Computed values

Mg/W-substituted SrHfO₃ in the perovskite structure (1 Hf-site Mg and 1 Hf-site W per 8 f.u.), lowest arrangement found, stress-free, space group P-1
functional: r2SCAN+rVV10
remark: not checked against measurements
normalized projection of the VBM onto O atoms: 0.93
normalized projection of the VBM onto Sr atoms: 0.05
tungsten character of the conduction-band-edge states: 0.63
oxygen character of the conduction-band-edge states: 0.21
hafnium character of the conduction-band-edge states: 0.15

perovskite SrZrO₃ supercell of 8 formula units with 2 Zr replaced by Nb and 1 Sr removed, lowest arrangement found, stress-free, space group P1
functional: r2SCAN+rVV10
remark: not checked against measurements
normalized projection of the VBM onto O atoms: 0.97
niobium character of the conduction-band-edge states: 0.52
zirconium character of the conduction-band-edge states: 0.33
oxygen character of the conduction-band-edge states: 0.10
strontium character of the conduction-band-edge states: 0.06

Ba-alloyed SrTiO₃ perovskite with 4 Ba on the Sr sublattice per 8 formula units, one quasi-random cell, (110) film clamped to the lattice of SrRuO3, space group Ama2
functional: r2SCAN+rVV10
remark: not checked against measurements; functionals give different space groups; for one orientation of the dopants
normalized projection of the VBM onto O atoms: 0.99
titanium character of the conduction-band-edge states: 0.93

CaTiO₃ (perovskite, 8 f.u. cell, 2 Ba in place of Ca, 2 Zr in place of Ti), one quasi-random cell, stress-free, space group Cc
functional: r2SCAN+rVV10
remark: not checked against measurements
normalized projection of the VBM onto O atoms: 0.96
titanium character of the conduction-band-edge states: 0.84
zirconium character of the conduction-band-edge states: 0.07
oxygen character of the conduction-band-edge states: 0.06

RP Ca₄Hf₃O₁₀, (001) film at +2% biaxial strain, space group P21/c
functional: r2SCAN+rVV10
remark: not checked against measurements; the Ruddlesden-Popper cell can't hold tilts that may lower it
normalized projection of the VBM onto O atoms: 0.94
hafnium character of the conduction-band-edge states: 0.76
calcium character of the conduction-band-edge states: 0.17
oxygen character of the conduction-band-edge states: 0.07

Sc/Ta-substituted SrZrO₃ in the perovskite structure (1 Zr-site Sc and 1 Zr-site Ta per 8 f.u.), lowest arrangement found, stress-free, space group P-1
functional: r2SCAN+rVV10
remark: not checked against measurements
normalized projection of the VBM onto O atoms: 0.94
zirconium character of the conduction-band-edge states: 0.47
tantalum character of the conduction-band-edge states: 0.40
oxygen character of the conduction-band-edge states: 0.08

rock-salt MgO with 2 Sc on Mg sites and 1 Mg vacancy in a 16-formula-unit supercell, lowest arrangement found, stress-free, space group Fmm2
functional: r2SCAN+rVV10
remark: not checked against measurements
normalized projection of the VBM onto O atoms: 0.97
scandium character of the conduction-band-edge states: 0.82
oxygen character of the conduction-band-edge states: 0.15